Calculated properties

DD-PBE0 run on self-trapped holes (a peroxide at charge +2) in amorphous Ga-Zn oxide (Ga:Zn = 1:1), EF at E_CBM, compared with the undefected film (remark: a learned potential made the glass; not checked against measurements, and a related check on crystals missed) finished: standard deviation over sites at the top of the valence band of the formation energy (charge +2) = 0.48 eV
DD-PBE0 run on self-trapped holes (a peroxide at charge +2) in amorphous Ga-Zn oxide (Ga:Zn = 2:1), Fermi level at the conduction band minimum, against the perfect film (remark: a learned potential made the glass; not checked against measurements, and a related check on crystals missed) finished: standard deviation over sites at the top of the valence band of the formation energy (charge +2) = 0.34 eV